Simulation summary

- CuLiSe₃Th (space group Cmcm): r²SCAN a-axis hole mass mh,a 0.56 m_e, c-axis hole effective mass 2.5 m_e, hole effective mass along b 2.9 m_e
- O₅TeW (space group Cc): r²SCAN hole eff. mass (5° from a) 1.0 m_e, hole effective mass along b 1.3 m_e, effective mass of holes at 5° to the ab-plane normal 3.4 m_e
- AgO₇SbSe₂ (space group Cmcm): r2SCAN+rVV10 a-axis hole mass mh,a 4.0 m_e, hole effective mass along b 5.1 m_e, c-axis hole effective mass 5.9 m_e
- AgF₅Fr (space group Immm): r²SCAN a-axis hole mass mh,a 0.043 m_e, c-axis hole effective mass 17 m_e, hole effective mass along b 35 m_e
- Cs₂FRbSe (space group P4/mmm): r2SCAN+rVV10 hole effective mass in the ab plane 2.0 m_e, c-axis hole effective mass 0.64 m_e
- La₂Li₂O₂SeTe (space group P4mm): r²SCAN hole effective mass in the ab plane 0.50 m_e, c-axis hole effective mass 4.2 m_e
- CMgN₂ (space group P6₃/mmc): r²SCAN hole effective mass in the ab plane 2.6 m_e, c-axis hole effective mass 1.3 m_e
- As₄MgSn₂Zn (space group I4̄): r2SCAN+rVV10 hole effective mass in the ab plane 0.45 m_e, c-axis hole effective mass 0.45 m_e
- C₂₈H₂₄N₂S₂ (space group P1̄): r2SCAN+rVV10 hole effective mass at 10° from [11̄0] 2.7 m_e, hole effective mass at 9° from [111̄] 5.3 m_e, hole effective mass at 16° from [111] 9.7 m_e
- C₁₅H₉Br₂NO₃ (space group P1̄): r2SCAN+rVV10 mh at 19° to [001] 5.5 m_e, hole effective mass at 20° from [111̄] 9.5 m_e, hole effective mass at 19° from [11̄0] 12 m_e
- InSe₃Sn (space group P3̄1m): r2SCAN+rVV10 hole effective mass in the ab plane 2.5 m_e, c-axis hole effective mass 0.48 m_e
- C₁₆H₁₂AgClN₂O₄S (space group P1̄): r2SCAN+rVV10 effective mass of holes at 18° to the ab-plane normal 3.4 m_e, hole eff. mass (15° from a) 12 m_e
- Br₆PuRbSc (space group P3̄1c): r2SCAN+rVV10 hole effective mass in the ab plane 21 m_e
- O₆RhRuSr₂ (space group R3̄): r²SCAN hole effective mass in the ab plane 1.9 m_e, c-axis hole effective mass 2.1 m_e
- CaF₃K (space group Pnma): r²SCAN hole effective mass along b 16 m_e, c-axis hole effective mass 17 m_e, a-axis hole mass mh,a 17 m_e
- K2TlPaSe4 (space group P2/m): r2SCAN+rVV10 mh at 9° to [001] 0.39 m_e, hole effective mass along b 0.85 m_e, hole mass 9° off the bc-plane normal 3.0 m_e
- F₆Hg₃MoSe₂ (space group P1̄): r2SCAN+U mh at 12° to [001] 2.6 m_e, hole effective mass at 27° from [11̄0] 5.0 m_e, hole mass 24° off the bc-plane normal 9.9 m_e
- Ti₂O(PO₄)₂·H₂O (space group P2₁): r²SCAN mh at 2° to [001] 2.8 m_e, hole effective mass along b 3.0 m_e, hole mass 2° off the bc-plane normal 8.3 m_e
- AgCl₆CsPb₂ (space group P1): r2SCAN+rVV10 hole effective mass at 16° from [101̄] 0.62 m_e, hole effective mass at 4° from [101] 0.74 m_e, hole effective mass at 16° from the normal to the ac plane 1.3 m_e
- CaO₁₀Si₃Y₂ (space group P1̄): r²SCAN hole effective mass at 10° from [11̄0] 3.4 m_e, hole effective mass at 11° from [110] 13 m_e
- C₂H₂F₃KO₄S (space group P2₁/c): r2SCAN+rVV10 c-axis hole effective mass 6.7 m_e, hole effective mass along b 32 m_e
- BaTiTeO6 (space group P312): r²SCAN hole effective mass in the ab plane 5.0 m_e, c-axis hole effective mass 1.9 m_e
- Fe₁₁MgO₁₈ (space group P1): r2SCAN+U hole effective mass at 14° from [110] 2.6 m_e, hole effective mass at 18° from [011] 3.5 m_e, hole effective mass at 22° from [11̄0] 6.2 m_e
- Rb4GeTcS6 (space group P1): r2SCAN+rVV10 hole effective mass at 2° from [11̄0] 15 m_e
- Cl₂CuK (space group R3̄m): r2SCAN+rVV10 hole effective mass in the ab plane 26 m_e, c-axis hole effective mass 6.9 m_e
- Ba₂BiNbO₆ (space group R3̄): r²SCAN hole effective mass in the ab plane 0.39 m_e, c-axis hole effective mass 0.53 m_e
- BrCaCsI₂ (space group P4/mmm): r2SCAN+rVV10 hole effective mass in the ab plane 0.82 m_e, c-axis hole effective mass 40 m_e
- PbCl4 (space group C2/c): r2SCAN+rVV10 hole effective mass at 15° from [101] 2.7 m_e, hole effective mass along b 3.0 m_e, hole effective mass at 6° from [101̄] 3.7 m_e
- SrCmAtO6 (space group P-31c): r²SCAN hole effective mass in the ab plane 8.4 m_e
- As₂InRbZn (space group C2/m): r2SCAN+rVV10 hole effective mass along b 0.20 m_e, a-axis hole mass mh,a 2.7 m_e, effective mass of holes along c* 13 m_e
- F₆InNaSi (space group P312): r²SCAN hole effective mass in the ab plane 2.1 m_e, c-axis hole effective mass 1.7 m_e
- As₄Pd₄Ti₃ (space group I4̄2m): r²SCAN hole effective mass in the ab plane 0.96 m_e, c-axis hole effective mass 0.97 m_e